Ag4Bi3SbO4S4 (space group I4mm, No. 107) by r2SCAN meta-GGA → formation energy -0.7 eV/atom
Hf3Pt2NiAl3 (space group P-62m, No. 189), +2.4% [0001] uniaxial strain by r2SCAN meta-GGA → mean transverse strain -1.055 %
RuRhNi3Al5 (space group P4mm) by SCAN → density of states within about 0.2 eV of the Fermi level 0.431 states/eV per atom
In2SeS (space group P21/m, No. 11) by r²SCAN+D3(BJ) → volume 28 Å³/atom
LiMgAg2Au3 (space group C2, No. 5) by DFT (PBEsol) → density of states within about 0.2 eV of the Fermi level 0.247 states/eV per atom, shear modulus (Hill average) 28.39 GPa, Young's modulus (Hill average) 77.24 GPa, Poisson's ratio (Hill average) 0.360, longitudinal speed of sound in a polycrystal 3.423 km/s, transverse speed of sound in a polycrystal 1.600 km/s
Y2ZnIn (space group Imm2, No. 44) by r2SCAN meta-GGA → density 5.998 g/cm³, mean distance to the nearest neighbour 2.953 Å, lattice constant a 3.704 Å, lattice constant b 4.979 Å, lattice constant c 10.75 Å, shortest distance from In to another atom 2.768 Å
C6HF2N3O6 (space group C2, No. 5) by r²SCAN+rVV10 → electron effective mass 4.18 m_e
LaAlS3 (space group R-3c, No. 167), uniaxially strained by +3% along [1-100], zero transverse strain by HSE06 hybrid DFT (remark: doubtful: the cells may differ in a second way, such as a distortion that only some of them made, so their differences needn't come from the stated change) → calculated smallest direct gap 2.143 eV
UV2 (space group Fd-3m, No. 227), uniaxially strained by +4.5% along [001], zero transverse strain by MACE-MPA-0 (machine-learned potential) → energy relative to the unstrained cell 17.34 meV/atom, uniaxial stress, positive in tension 7.146 GPa
Cu6Sn (space group R-3m, No. 166), under biaxial strain of +1.5% in the (10-10) plane by SevenNet-0 (machine-learned potential) → volume 13 Å³/atom
BaCdTiSe4 (space group P21/m) by DFT (PBEsol) → hole mass (harmonic mean over directions) 0.891 m_e
Cs2PdIClBr2 (space group Pm, No. 6) by HSE06 hybrid DFT → calculated smallest direct gap 2.583 eV, shear modulus (Hill average) 4.93 GPa, Young's modulus (Hill average) 12.31 GPa, Poisson's ratio (Hill average) 0.249, longitudinal speed of sound in a polycrystal 1.990 km/s, transverse speed of sound in a polycrystal 1.150 km/s